Calculated properties

Formula	Symmetry	Functional	Remark	Result
KSn4(PO4)3	R3c	DFT-r2SCAN	-	calculated least direct gap 4.15 eV; calculated band gap with spin-orbit coupling 4.09 eV
Tl2SrNpS4	P2/m	r²SCAN+rVV10	-	volume 27.6 Å³ per atom
Ca4NiCo3Si8O24	P1	r²SCAN+U shifted to the HSE06 gap	-	refractive index at long wavelengths 1.72; electronic permittivity 2.96; refractive index at 589 nm 1.74; birefringence at long wavelengths 0.032; birefringence at 589 nm 0.034; Abbe number 63
Cs2ThCl8	C2/m	r²SCAN+rVV10	-	mean Bader charge (Cs) 0.89 e; mean Bader charge (Th) 2.62 e; mean Bader charge (Cl) -0.55 e
La3Se2S	I4/mmm	r²SCAN+rVV10	-	states at the Fermi level 0.61 per eV per atom
KPbBiSe3	P21/m	r²SCAN+rVV10	-	mean Bader charge (K) 0.79 e; mean Bader charge (Pb) 0.93 e; mean Bader charge (Bi) 1.18 e; mean Bader charge (Se) -0.97 e
Mg5NbIr6	Immm	DFT-r2SCAN	metallic, and in good metals electrons carry most of the heat	bulk over shear modulus 1.93; longitudinal sound speed 4.83 km/s; transverse sound speed 2.67 km/s; mean sound speed 2.98 km/s; Debye temperature 360 K; minimum lattice thermal conductivity 0.93 W/(m K)
Cu2FeInS4	I-42m	DFT-r2SCAN	-	net moment 0.00 μB per atom
Cs2Rb2IrO4	C2/m	DFT-r2SCAN	-	volume 22.9 Å³ per atom
C8H16Ag2N8Pt	P-1	r²SCAN+rVV10	-	hole mass (along a) 0.23 m_e; hole mass (at 3° from the normal to the ac plane) 20 m_e
Ag2Au4Zn	Cmmm	DFT-r2SCAN	-	mean Bader charge (Ag) 0.12 e; mean Bader charge (Au) -0.22 e; mean Bader charge (Zn) 0.64 e
Sr2Zn15Ga2	R-3m	DFT-r2SCAN	-	interband ε2 (0.5 eV) 114; interband ε2 (0.75 eV) 79; interband ε2 (1 eV) 64; interband ε2 (1.25 eV) 51; interband ε2 (1.5 eV) 45; interband ε2 (2 eV) 38